tetragonal Li₂InSb (No. 123), +2.4% (001) biaxial strain, out-of-plane dimension fixed; SCAN; calculated band-gap energy: 0.00 eV